PBEsol+DMFT run on Ca1 Cr1 O2 (space group P4/mmm, tetragonal) (remark: not the ground state) finished: largest lasting moment of a d shell in the paramagnet = 3.762 μB, largest instantaneous moment of a d shell = 3.843 μB
EAM (force field) run on Al3 Pt7 (space group C2/m, monoclinic) finished: volume = 15.0 Å³ per atom
GGA-PBEsol run on NbW2Al (space group P4/mmm), P4/mmm order with 33% unlike pairs finished: density of states within about 0.4 eV of the Fermi level = 0.732 states/eV per atom, energy relative to the I4/mmm order = -66.33 meV/atom
MACE-MPA-0 (machine-learned potential) run on Mn5 Pt6 Ru1 (space group C2/m, monoclinic) (remark: not the ground state) finished: shear modulus (Hill average) = 73.49 GPa, Young's modulus (Hill average) = 193.5 GPa, Poisson's ratio (Hill average) = 0.317, longitudinal speed of sound in a polycrystal = 4.373 km/s, transverse speed of sound in a polycrystal = 2.265 km/s, elastic Debye temperature = 306.5 K
AM05 run on FeSi5 (space group I4/mcm), -3% biaxial strain in the (001) plane, other dimensions held finished: density of states within about 0.4 eV of the Fermi level = 0.460 states/eV per atom
OFR2 run on N4 Ti1 W1 Zr2 (space group C2/m, monoclinic) finished: density of states within about 0.2 eV of the Fermi level = 0.293 states/eV per atom
HSE run on Al3 Cu2 Ni2 (space group I4mm, tetragonal), +1.2% equibiaxial strain in (001) finished: calculated band gap = 0.00 eV
r2SCAN+SOC run on Cu5 In1 Zn4 (space group P4/mmm, tetragonal), uniaxially strained by +0.8% along [110] finished: calculated band gap = 0.00 eV
GGA-PBEsol run on Au1 Nb6 Zr1 (space group Amm2, orthorhombic) finished: calculated band gap = 0.00 eV
MS0 run on gamma′-TaCo3, +1.5% shear deformation between [001] and [110] finished: density of states within about 0.2 eV of the Fermi level = 0.535 states/eV per atom, mean Fermi velocity = 3.228 10⁵ m/s, energy relative to the unstrained cell = 1.631 meV/atom, shear stress = 3.008 GPa
vdW-DF2 run on Ni2 Pd2 Sn3 (space group Amm2, orthorhombic) (remark: doubtful: it relaxed to a cell whose proportions differ from the given one's by over 8%) finished: formation energy = -0.09 eV per atom
HSE06+D3(BJ) run on C18H16N4O2 (space group P-1, triclinic), pressure: 6 GPa (remark: doubtful) finished: hole mass (harmonic mean over directions) = 2.603 m_e
r2SCAN+rVV10 run on C12H4At4Se2S4 (space group P-1, triclinic) finished: volume = 18.3 Å³ per atom
HSE run on Pb1 S3 Sn2 (space group I4/mmm, tetragonal) finished: calculated smallest direct gap = 0.188 eV
HSE12 run on Al2 Ni3 Zn1 (space group P4/mmm, tetragonal) finished: density of states within about 0.2 eV of the Fermi level = 0.255 states/eV per atom
MACE-MPA-0+D3(BJ) (machine-learned potential) run on N2 O5 Zr4 (space group I4cm, tetragonal), -2% equibiaxial strain in (110) finished: volume = 11.9 Å³ per atom
GGA-PBEsol run on Cu1 Gd1 S1 Te1 (space group R-3m, rhombohedral) finished: formation energy = -1.16 eV per atom
r²SCAN run on Ga5As2Sb3 (space group I-4m2), +2.4% uniaxial strain along [110] finished: energy relative to the unstrained cell = 3.347 meV/atom, uniaxial stress, positive in tension = 1.798 GPa
r2SCAN+D3(BJ) run on C4O2Se4 (space group P21/c), -0.75% biaxial strain in the (010) plane finished: mean electron effective mass = 2.35 electron masses
r2SCANh run on C6H11NO2 (space group P-1, triclinic), uniaxially strained by +1% along [010] (remark: doubtful: a label or description may not fit the structure that was computed) finished: calculated smallest direct gap = 6.263 eV
r²SCAN run on In2PAs (space group P3m1) (remark: without LO-TO splitting) finished: highest zone-center phonon frequency = 327 cm⁻¹
PBEsol+DMFT run on C2 N2 V3 W1 (space group P-6m2, hexagonal), same cell size and shape as CrV3C2N2 finished: largest lasting moment of a d shell in the paramagnet = 0.268 μB, largest instantaneous moment of a d shell = 1.772 μB, mass enhancement of the quasiparticles = 1.312
PBE0 run on Ca1 F6 Si1 (space group R-3, rhombohedral), uniaxially strained by -1% along [0001] finished: onset of strong absorption (10 per μm) = 11.41 eV, reflectance at 589 nm = 2.117 %, refractive index at 589 nm = 1.341, extinction coefficient at 589 nm = 0.000, refractive index at 193 nm = 1.380, extinction coefficient at 193 nm = 0.000
GGA-PBEsol run on ScMn2Ga5 (space group I4/mmm), spins alternating (101) planes finished: density of states within about 0.4 eV of the Fermi level = 0.738 states/eV per atom, largest spin moment on one atom = 2.322 μB, energy relative to the ferromagnetic start = 223.9 meV per Mn atom